DFT results

We ran DFT-r2SCAN on a Ga atom (bonded to 4 O; 3.12 Å from the defect) at an O vacancy (charge +2; the missing O was bonded to 1 In, 1 Ga and 1 Zn; nearest metals In at 1.9 Å, Zn at 2.0 Å, Ga at 2.5 Å, Ga at 3.1 Å and Ga at 3.3 Å) in a-InGaZnO4 (cooling rate 270 K/ps) (remark: such values missed their lab check; a learned potential made the glass) and found that its ⁷¹Ga quadrupole coupling constant (C_Q) is 28.5 MHz and its electric field gradient asymmetry parameter is 0.64.